DFT results

Crystal & System & Functional & Result \\
\hline
AlN(0001), with three F for every four top Al atoms & recoil ejection of AlF from the surface, kick along the outward normal to the group AlF as a whole, which has 3 Al-N bonds to the surface and whose Al lies 1.67 Å below the highest atom, 1.00 nm² cell at 0 K, one trajectory after a recoil of 13.59 eV & r²SCAN molecular dynamics & net restoring force F acting on the recoiling AlF at 99.92 fs 0.11 eV/Å; net restoring force F acting on the recoiling AlF at 122.37 fs 0.12 eV/Å \\
F-modified Al(110) (13.3 F nm⁻² added to the bare surface) & recoil ejection of AlF from the surface, kick along the outward normal to the group AlF as a whole with ligands that it shared with its neighbours, which has 1 Al-Al, 5 Al-F and 1 F-Al bonds to the surface and whose Al lies 2.37 Å below the highest atom, 0.90 nm² cell at 0 K, one trajectory after a recoil of 12.36 eV & r²SCAN molecular dynamics & net restoring force F acting on the recoiling AlF at 7.68 fs 6.46 eV/Å; net restoring force F acting on the recoiling AlF at 16.6 fs 6.08 eV/Å; net restoring force F acting on the recoiling AlF at 27.33 fs 3.88 eV/Å; net restoring force F acting on the recoiling AlF at 39.33 fs 2.68 eV/Å; net restoring force F acting on the recoiling AlF at 55.7 fs 1.38 eV/Å; net restoring force F acting on the recoiling AlF at 76.85 fs 1.05 eV/Å \\